Computed values

When a phosphorus substitutional on antimony (P_Sb) (site 3 of 3) in Ga2AlAsSb2 [P2, No. 3] (1 in 8) is calculated with DD-RSH-CAM, the calculated maximum gap around the Fermi energy is 1.068 eV and the calculated energy gap between occupied and unoccupied states is 1.068 eV. When a neutral Al vacancy (12-fold site) in YRhAl5 [P4/mmm] (56-atom cell) is calculated with r2SCAN, the N(E) within ~0.4 eV of E_F is 0.271 states/eV per atom. When a neutral Ni vacancy in NiCdF6 [R-3] (32-atom cell) is calculated with DD-r2SCANH, the calculated maximum gap around the Fermi energy is 4.119 eV, the calculated energy gap between occupied and unoccupied states is 4.119 eV, the total spin moment m_s of the cell is 4 μ_B and the highest spin magnetic moment among all atomic sites is 0.713 μ_B. We ran MEAM (force field) on the (001) surface of Co-Pt compound Co2Pt [I4_1/amd, No. 141] (11.0 Å film) and found that its E_surf is 2.5 J/m^2. When neutral scandium on the indium site (Sc_In) (site 3 of 3) in scandium indium gallium nitride ScIn6GaN8 [C2/m, No. 12] (32-atom cell, from the pure elements) is calculated with PBEsol, the defect formation energy is -4.3 eV. We ran HISS on the (110) surface of nickel bismuth oxide NiBiO4 [I4_1md, No. 109] (4.7 Å film) (remark: doubtful: this k-mesh is coarse for a metal) and found that its electron affinity is 6.4 eV. When the (110) surface of iridium rhodium germanide IrRhGe4 [I4_1/amd, No. 141] (4.2 Å film) is calculated with HSE12+SOC (remark: doubtful: it includes the strain energy of another functional's geometry), the E_surf is 1.1 J/m^2. When Li substituting for Si (site 1 of 3) in 6H-SiC [P63mc] (1 in 24) is calculated with r2SCAN+rVV10, the substitutional energy is 5.4 eV.